First-principles data

DFT-PBEsol predicts that Ga3Al3As2Sb4 (P3m1) has a C44 of 24.60 GPa, a Poisson's ratio (Voigt–Reuss–Hill average) of 0.273, an empirically predicted hardness H$_V$ of 4.513 GPa, a v$_L$ (polycrystal) of 4.492 km/s, a v$_t$ (polycrystal) of 2.509 km/s and an elastic-constant Debye temperature T$_D$ of 277.1 K.
PET-OMat-S (machine-learned potential) predicts that Pt$_3$CoGe$_4$ (Pm, monoclinic) (remark: without LO-TO splitting) has a highest phonon wavenumber at q = 0 (without LO–TO splitting) of 263 cm-1.
DFT-PBEsol predicts that Ba6InBiSb (P-6) has an enthalpy of formation of -0.69 eV per atom.
DFT-r2SCAN predicts that SiC (P$\bar{4}$m2, tetragonal) has a N(E) within ~0.2 eV of E$_F$ of 0.232 states/eV per atom.
rVV10 predicts that Kr (P6$_3$/mmc, hexagonal) (uniaxially strained by -1% along [1$\bar{1}$00]) (remark: doubtful: two programs disagree under rVV10) has an orientationally averaged effective hole mass (harmonic average) of 1.747 m_e.
DFT-PBEsol gives Sr$_2$MgBN$_3$ (P4/mmm, tetragonal) an orientationally averaged effective hole mass (harmonic average) of 0.896 m_e.
DFT-r2SCAN gives hexagonal Gd2O2S (P-3m1) (+2.25% biaxial strain in the (11-20) plane, other dimensions held) a net magnetic moment μ of 2.80 μB per atom.
DFT-PBEsol predicts that BaTa$_2$Sb$_2$O$_{11}$ (Cm, monoclinic) has a CBM effective mass of 0.53 m_e.
DFT-r2SCAN predicts that ordered Zr$_{0.75}$Ti$_{0.25}$Se (Fdd2, orthorhombic) (-2.4% isotropic strain within the (100) plane) has a distance from selenium to the furthest atom in its first coordination sphere of 2.762 Å and a lattice strain Δd/d$_0$ of the (100) planes of 2.762 %.
DFT-r2SCAN predicts that Hf$_3$ZrPd$_4$Ge$_4$ (Cm, monoclinic) (uniaxially strained by +1% along [100]) has a N(E) within ~0.4 eV of E$_F$ of 0.242 states/eV per atom, a strain energy per atom of 0.887 meV per atom and a uniaxial stress (tension positive) of 1.627 GPa.
DFT-HSE06 predicts that Zr2Ir3CuSi4 (P-4m2) has an atomic volume of 15.4 Å³ per atom.
DFT-PBEsol predicts that AuCu$_5$ (Pmmn, orthorhombic) has a N(E) within ~0.4 eV of E$_F$ of 0.320 states/eV per atom.
PBEsol+D3 predicts that 3R-CuInO$_2$ (+3.38% shear deformation between [0001] and [11$\bar{2}$0]) has a strain energy per atom of 0.505 meV per atom and a shear stress component of 0.360 GPa.
DFT-HSE06 gives TiZr2C2 (Immm) (+3% biaxial strain in the (001) plane) a N(E) within ~0.2 eV of E$_F$ of 0.402 states/eV per atom, a strain energy per atom of 32.78 meV per atom and a direction-averaged in-plane stress σ$_{ip}$ (positive for tension) of 11.63 GPa.
DFT (LDA) gives Co$_2$AgSi$_4$ (R$\bar{3}$m, rhombohedral) an atomic volume of 13.6 Å³ per atom.
DFT-r2SCAN predicts that Ca$_4$ZnS$_5$ (R$\bar{3}$m, rhombohedral) has an atomic volume of 21.7 Å³ per atom.